Calculations on Ag at the Zn position (AgZn) in wurtzite OZn (No. 186) (q = -1, n_def = 1 × 10²⁰ cm⁻³, no scattering by free carriers) with HSE06 (partly with r²SCAN force constants) + T-matrix and Boltzmann transport (remark: the same calculation in r2SCAN missed its lab check on dopants that give free carriers; the defect's scattering is probably a little low) yield an average defect scattering rate of 1.5 THz phonons from the force-constant difference alone of 30 ns⁻¹, an average defect scattering rate of 2 THz phonons from the force-constant difference alone of 100 ns⁻¹, an average defect scattering rate of 3 THz phonons from the force-constant difference alone of 58 ns⁻¹ and an average defect scattering rate of 4 THz phonons from the force-constant difference alone of 58 ns⁻¹.
Calculations on W on In's site in zinc-blende InP (F-43m) (neutral, 1 unpaired electron, 1e20 defects/cm³) with HSE06 (partly with r²SCAN force constants) + T-matrix and Boltzmann transport (remark: the same calculation in r2SCAN missed its lab check; leaves out scattering by the defect's spin or reorientation; from a small supercell, whose images affect the defect strongly) yield an average defect scattering rate of 0.5 THz phonons from the force-constant difference alone of 0.020 ns⁻¹, an average defect scattering rate of 1 THz phonons from the force-constant difference alone of 0.65 ns⁻¹, an average defect scattering rate of 1.5 THz phonons from the force-constant difference alone of 14 ns⁻¹, an average defect scattering rate of 2 THz phonons from the force-constant difference alone of 54 ns⁻¹ and an average defect scattering rate of 3 THz phonons from the force-constant difference alone of 67 ns⁻¹.
With HSE06 (partly with r²SCAN force constants) + T-matrix and Boltzmann transport, we obtain for vanadium at the Al position in alpha-Al2O3 (1×10^20 uncharged defects per cm³, each with 2 unpaired electrons) (remark: the same calculation in r2SCAN missed its lab check; leaves out scattering by the defect's spin or reorientation) an average defect scattering rate of 2 THz phonons from the force-constant difference alone of 0.073 ns⁻¹, an average defect scattering rate of 3 THz phonons from the force-constant difference alone of 0.38 ns⁻¹, an average defect scattering rate of 4 THz phonons from the force-constant difference alone of 1.3 ns⁻¹, an average defect scattering rate of 6 THz phonons from the force-constant difference alone of 7.4 ns⁻¹, an average defect scattering rate of 8 THz phonons from the force-constant difference alone of 19 ns⁻¹ and an average defect scattering rate of 12 THz phonons from the force-constant difference alone of 49 ns⁻¹.
Calculations on Zr at the Al position (ZrAl) in wurtzite AlN (charge state -1, 2 unpaired electrons, free-carrier scattering neglected, defect concentration 1 × 10²⁰ cm⁻³) with PBEsol (partly with r²SCAN force constants) + T-matrix and Boltzmann transport (remark: the same calculation in r2SCAN missed its lab check on dopants that give free carriers; the defect's scattering is probably a little low; leaves out scattering by the defect's spin or reorientation; from a small supercell, whose images affect the defect strongly) yield an average defect scattering rate of 2 THz phonons from the force-constant difference alone of 1.3 ns⁻¹, an average defect scattering rate of 3 THz phonons from the force-constant difference alone of 8.9 ns⁻¹, an average defect scattering rate of 4 THz phonons from the force-constant difference alone of 52 ns⁻¹, an average defect scattering rate of 6 THz phonons from the force-constant difference alone of 160 ns⁻¹, an average defect scattering rate of 8 THz phonons from the force-constant difference alone of 130 ns⁻¹ and an average defect scattering rate of 12 THz phonons from the force-constant difference alone of 110 ns⁻¹.
With PBEsol (partly with r²SCAN force constants) + T-matrix and Boltzmann transport, we obtain for B on N's site in wurtzite GaN (P63mc) (charge -1, 1 unpaired electron, no free-carrier scattering, 1e20 defects/cm³) (remark: the same calculation in r2SCAN missed its lab check on dopants that give free carriers; the defect's scattering is probably a little low; leaves out scattering by the defect's spin or reorientation; the change in the bonds probably reaches beyond the atoms calculated; from a small supercell, whose images affect the defect strongly) an average defect scattering rate of 1 THz phonons from the force-constant difference alone of 0.47 ns⁻¹, an average defect scattering rate of 1.5 THz phonons from the force-constant difference alone of 2.6 ns⁻¹, an average defect scattering rate of 2 THz phonons from the force-constant difference alone of 9.8 ns⁻¹, an average defect scattering rate of 3 THz phonons from the force-constant difference alone of 66 ns⁻¹, an average defect scattering rate of 4 THz phonons from the force-constant difference alone of 71 ns⁻¹ and an average defect scattering rate of 6 THz phonons from the force-constant difference alone of 43 ns⁻¹.
With r²SCAN + T-matrix and Boltzmann transport, we obtain for Cu at the Mg position (CuMg) in magnesium oxide (MgO) (No. 225) (charge state q = 0, spin S = 1/2, defect density 1×10²⁰ cm⁻³) (remark: this method missed its lab check; leaves out scattering by the defect's spin or reorientation) an average defect scattering rate of 2 THz phonons from the force-constant difference alone of 4.7 ns⁻¹, an average defect scattering rate of 3 THz phonons from the force-constant difference alone of 31 ns⁻¹, an average defect scattering rate of 4 THz phonons from the force-constant difference alone of 91 ns⁻¹, an average defect scattering rate of 6 THz phonons from the force-constant difference alone of 67 ns⁻¹, an average defect scattering rate of 8 THz phonons from the force-constant difference alone of 35 ns⁻¹ and an average defect scattering rate of 12 THz phonons from the force-constant difference alone of 50 ns⁻¹.
Calculations on N on Te's site in ZnTe (F-43m) (charge -1, no free-carrier scattering, 1e20 defects/cm³) with r²SCAN + T-matrix and Boltzmann transport (remark: this method missed its lab check on dopants that give free carriers; the defect's scattering is probably a little low) yield an average defect scattering rate of 0.5 THz phonons from the force-constant difference alone of 0.059 ns⁻¹, an average defect scattering rate of 1 THz phonons from the force-constant difference alone of 2.3 ns⁻¹, an average defect scattering rate of 1.5 THz phonons from the force-constant difference alone of 27 ns⁻¹ and an average defect scattering rate of 2 THz phonons from the force-constant difference alone of 90 ns⁻¹.
Calculations on W at the Ge position (WGe) in tetragonal GeO2 (q = +1, 1 unpaired spin, defect density 1e20 cm⁻³, without phonon-carrier scattering) with PBEsol (partly with r²SCAN force constants) + T-matrix and Boltzmann transport (remark: the same calculation in r2SCAN missed its lab check on dopants that give free carriers; the defect's scattering is probably a little low; leaves out scattering by the defect's spin or reorientation) yield an average defect scattering rate of 1.5 THz phonons from the force-constant difference alone of 0.16 ns⁻¹, an average defect scattering rate of 2 THz phonons from the force-constant difference alone of 0.41 ns⁻¹, an average defect scattering rate of 3 THz phonons from the force-constant difference alone of 2.1 ns⁻¹, an average defect scattering rate of 4 THz phonons from the force-constant difference alone of 13 ns⁻¹, an average defect scattering rate of 6 THz phonons from the force-constant difference alone of 23 ns⁻¹ and an average defect scattering rate of 8 THz phonons from the force-constant difference alone of 21 ns⁻¹.